Computed values

formula & space group & system & functional & remark & energy relative to the Cm phase (form 1) [meV atom⁻¹] \\
\hline
CdZnO₂ & Cm & input geometry with Cm symmetry, configuration 2 & r2SCAN+rVV10 & doubtful: it includes the strain energy of another functional's geometry & -6.35 \\
InGaAlSb3 & Imm2 & - & DFT-LDA & - & 1.53 \\